- β-Si₃N₄(0001) with NH₂ and NH coverages of 6.0 and 6.0 nm⁻², gain peak (mostly the free N-H stretch of hydrogen-bonded NH2 bonded to Hf and Si) in the infrared difference spectrum (after less before, reacting groups only, field normal to the surface, 20 cm-1 line width) of the step N-HfCl2(NH2)* + NH3 → N-HfCl(NH2)2* + HCl (earlier: HfCl4 binds at N-H and loses Cl as HCl, then NH3 replaces the grafted group's Cl with NH2, releasing HCl), slab model with a cell area of 1.5 nm²: r²SCAN+rVV10 (remark: not checked against measurements; the product may have lower forms) IR intensity gain per cell, expressed as a single line of equal peak height 4.8 km/mol
- bare (1̄11) surface of monoclinic HfO₂, O atom (bonded to H and O; donating an H bond to O) of intact adsorbed H2O2, 0.76 nm⁻² coverage: r²SCAN ΔSCF on r²SCAN+rVV10 geometries (remark: not checked against measurements; at best metastable, as a reacted form is lower; less sure, as electrons probably drifted into a level that the hole pulls down) O 1s core-level shift with respect to O bound to H and another O in gaseous H₂O₂ -2.73 eV, O 1s CLS final-state component relative to gas-phase H₂O₂ O bound to H and O -2.54 eV
- gaseous InCl2(iPr-amd), name: dichloro(N,N'-diisopropylacetamidinato)indium: r²SCAN-D4//ωB97X-D3(BJ) (remark: not checked against measurements) VIE 7.99 eV, adiabatic ionization potential 7.64 eV, adiabatic electron affinity EA_ad 1.18 eV, VDE (anion) 2.37 eV
- a free-standing (011) film of 8 cation layers cut from polar orthorhombic (Pca21) ZrO2, polar axis c, with 3 HCl taken up on each face per 38 Å² cell: r²SCAN+rVV10 (remark: not checked against measurements; includes the effect of the field from its faces' net charge; it may have no barrier to the lower form; only metastable) excess stress per surface in the direction of the 5.27 Å cell edge (positive values tensile) -1.20 N/m, half the slab's total excess 2D stress perpendicular to the 5.27 Å lattice vector (tensile positive) -2.45 N/m, magnitude of the excess shear force per unit length per face along the 5.27 Å cell edge 0.44 N/m